Calculated properties

With harmonic transition-state theory on RPBE//rev-vdW-DF2, we obtain for CH3OH* → CH3O* + H* on EtCp-precovered Ru(0001) (1.3 EtCp/nm²) (simulation cell of 1.59 nm² in the surface plane) (remark: any barrier to entering the layer is left out) a base-10 logarithm of the reaction probability per incident gas molecule at 300 °C, if not blocked by the layer of -9.6. Calculations on the transfer of one oxygen atom from HCOOH* to the surface, leaving CHOH*, on Mo(110) initially covered with 2.3 Cp rings/nm² (simulation cell of 1.75 nm² in the surface plane) with harmonic transition-state theory on optB88-vdW//rev-vdW-DF2 (remark: the same calculation in rev-vdW-DF2 missed its lab check on clean surfaces' barriers; the barrier may be too high, as the path starts above the reactants' lowest state; any barrier to entering the layer is left out) yield a base-10 logarithm of the reaction probability per incident gas molecule at 300 °C, if not blocked by the layer of 0.0. With harmonic transition-state theory on rev-vdW-DF2, we obtain for the reaction N2H4* → NH2NH* + H* on Rh(111) precovered with 4.0 NH per nm² (1.01 nm² cell) (remark: this method missed its lab check on clean surfaces' barriers; any barrier to entering the layer is left out) a base-10 logarithm of the reaction probability per incident gas molecule at 300 °C, if not blocked by the layer of -0.2.